Calculated properties

Within RPBE ΔSCF on r²SCAN+rVV10 geometries, a Ta atom (bonded to 5 N) of gaseous pentakis(dimethylamido)tantalum (Ta(NMe2)5) (one molecule in free space) (remark: its lab check passed, but lacked some of these elements; less sure for a transition metal in a compound) is found to have a Ta 4f7/2 core-level shift with respect to Ta bound to 5 Cl atoms in gaseous TaCl<sub>5</sub> of -4.30 eV.

Within RPBE ΔSCF on r²SCAN+rVV10 geometries, a surface Ta atom (bonded to 5 N and H, and to C of the adsorbate; 0.7 Å below the adsorbate-free surface's top heavy atom) beside intact adsorbed SiMe3(NHSiMe3) on TaN(100) (cubic, clean, distorted) (adsorption density 0.65 nm⁻²) (remark: its lab check passed, but had no case like this; the thin slab distorts; the surface is metastable, as it has a lower form; the slab is probably too thin, so it may be 0.4 eV off; at best metastable, as a reacted form is lower) is found to have a Ta 4f7/2 binding energy shift relative to the substrate peak of -0.18 eV.

Within r²SCAN ΔSCF on r²SCAN+rVV10 geometries, a Ta atom (in Cl4Ta; bonded to 4 Cl, and to 4 W of the surface) of reacted TaCl5 (split into Cl4Ta (on W) and Cl (on W)) on uncovered (110) face of tungsten (adsorption density 0.88 nm⁻²) (remark: not checked against measurements; other products may be lower; less sure for a transition metal in a compound) is found to have a tantalum 4f7/2 core-electron binding energy shift (ΔCEBE) from Ta bonded to 5 Cl in gaseous TaCl<sub>5</sub>, after addition of the work function of the surface without adsorbate of -5.23 eV, an initial-state Ta 4f7/2 binding energy shift (vs. Ta bound to 5 Cl in gaseous TaCl<sub>5</sub>, work function of the adsorbate-free surface added) of -2.16 eV and a screening contribution to the Ta 4f7/2 binding energy shift with respect to Ta bound to 5 Cl in gaseous TaCl<sub>5</sub>, with the work function of the adsorbate-free surface added of -3.07 eV.

A Ta atom (bonded to 5 Cl, and to O of the surface) of intact adsorbed TaCl5 on SiO<sub>2</sub>(101) (α-cristobalite, single SiOH: 4.9 nm⁻²) (adsorption density 0.61 nm⁻²) was studied in HSE06 ΔSCF on r²SCAN+rVV10 geometries (remark: not checked against measurements; less sure for a transition metal in a compound), where its Ta 4f7/2 core-level shift with respect to Ta bound to 5 Cl atoms in gaseous TaCl<sub>5</sub> equals -0.77 eV.

A Ta atom (bonded to 5 Cl, and to O of the surface) of intact adsorbed TaCl5 on Si(100)-(2×1):H,OH with one of each on every dimer and all OH along the same edge of the row (adsorption density 0.85 nm⁻²) was studied in HSE06 ΔSCF on r²SCAN+rVV10 geometries (remark: not checked against measurements; less sure, as electrons probably drifted into a level that the hole pulls down; less sure for a transition metal in a compound), where its Ta 4f7/2 core-level shift with respect to Ta bound to 5 Cl atoms in gaseous TaCl<sub>5</sub> equals -2.65 eV.

A Ta atom (in Cl3Ta; bonded to 3 Cl, and to 4 Mo of the surface) of reacted TaCl5 (split into Cl3Ta (on Mo) and 2 × Cl (on Mo)) on uncovered (110) face of molybdenum (adsorption density 0.89 nm⁻²) was studied in RPBE ΔSCF on r²SCAN+rVV10 geometries (remark: not checked against measurements; other products may be lower; less sure for a transition metal in a compound), where its tantalum 4f7/2 core-electron binding energy shift (ΔCEBE) from Ta bonded to 5 Cl in gaseous TaCl<sub>5</sub>, after addition of the work function of the surface without adsorbate equals -5.41 eV.

A Ta atom (in Cl3HOTa; bonded to O and 3 Cl, and to 2 O of the surface) of the adsorbed product of the step O-TaCl4* + H2O → O-TaCl3(OH)* + HCl (earlier: TaCl5 binds at O-H and loses Cl as HCl) on amorphous InGaZnO<sub>4</sub> with 6.9 OH groups/nm² (adsorption density 0.86 nm⁻²) was studied in r²SCAN ΔSCF on r²SCAN+rVV10 geometries (remark: not checked against measurements; one small patch, and a learned potential made the glass; the surface is metastable, as it has a lower form; the product may have lower forms; less sure, as electrons probably drifted into a level that the hole pulls down; less sure for a transition metal in a compound), where its Ta 4f7/2 core-level shift with respect to Ta bound to 5 Cl atoms in gaseous TaCl<sub>5</sub> equals -2.07 eV and its final-state component ΔE<sub>final</sub> of the Ta 4f7/2 shift from Ta bonded to 5 Cl in TaCl<sub>5</sub> gas equals -0.84 eV.

A Ta atom (bonded to 5 F) of gaseous tantalum pentafluoride (TaF5) (one molecule in free space) was studied in PBEsol ΔSCF on r²SCAN+rVV10 geometries (remark: its lab check passed, but lacked some of these elements; less sure for a transition metal in a compound), where its Ta 4f7/2 core-level shift with respect to Ta bound to 5 Cl atoms in gaseous TaCl<sub>5</sub> equals 2.08 eV.

Within PBEsol ΔSCF on r²SCAN+rVV10 geometries, a Ta atom (in Cl3Ta; bonded to 3 Cl, and to 4 Si and 3 Co of the surface) of reacted TaCl5 (split into Cl3Ta (on Co and Si), Cl (on Si) and Cl (on Co and Si)) on clean Si-Co-Si trilayer-terminated CoSi<sub>2</sub>(111) (adsorption density 0.91 nm⁻²) (remark: not checked against measurements; other products may be lower; less sure for a transition metal in a compound) is found to have a tantalum 4f7/2 core-electron binding energy shift (ΔCEBE) from Ta bonded to 5 Cl in gaseous TaCl<sub>5</sub>, after addition of the work function of the surface without adsorbate of -4.87 eV.

Within r²SCAN ΔSCF on r²SCAN+rVV10 geometries, a Ta atom (bonded to 5 N, and to 2 Ru of the surface) of intact adsorbed Ta(NMe2)5 on uncovered (0001) face of ruthenium (adsorption density 0.99 nm⁻²) (remark: not checked against measurements; at best metastable, as a reacted form is lower; less sure for a transition metal in a compound) is found to have a core-level Ta 4f7/2 binding-energy shift (relative to Ta bonded to 5 N in gaseous Ta(NMe2)5, after adding the adsorbate-free surface's work function) of -0.04 eV, an initial-state part of the Ta 4f7/2 shift (relative to Ta bonded to 5 N in gaseous Ta(NMe2)5, after adding the adsorbate-free surface's work function) of 2.41 eV and a final-state (screening) part of the Ta 4f7/2 shift (relative to Ta bonded to 5 N in gaseous Ta(NMe2)5, after adding the adsorbate-free surface's work function) of -2.45 eV.

Within r²SCAN ΔSCF on r²SCAN+rVV10 geometries, a Ta atom (bonded to 5 Cl, and to 2 Cu of the surface) of intact adsorbed TaCl5 on bare Cu(111) (coverage 1.14 per nm²) (remark: not checked against measurements; less sure for a transition metal in a compound) is found to have a tantalum 4f7/2 core-electron binding energy shift (ΔCEBE) from Ta bonded to 5 Cl in gaseous TaCl<sub>5</sub>, after addition of the work function of the surface without adsorbate of -4.30 eV, an initial-state Ta 4f7/2 binding energy shift (vs. Ta bound to 5 Cl in gaseous TaCl<sub>5</sub>, work function of the adsorbate-free surface added) of -0.71 eV and a screening contribution to the Ta 4f7/2 binding energy shift with respect to Ta bound to 5 Cl in gaseous TaCl<sub>5</sub>, with the work function of the adsorbate-free surface added of -3.59 eV.

A surface Ta atom (bonded to 5 C; 0.2 Å below the surface's top heavy atom; one of 13 alike) of clean TaC(100) was studied in PBEsol ΔSCF on r²SCAN+rVV10 geometries (remark: its lab check passed, but had no case like this), where its Ta 4f7/2 binding energy shift relative to the substrate peak equals -0.11 eV.